DFT results

compound  symmetry  functional  remark  enthalpy of mixing ΔH_mix from the P42/nmc end members ZrO₂ and SnO₂ [meV/atom]
Zr3SnO8  I-42m  mBEEF  doubtful: the cell and its end members may not have kept one structure  -5.265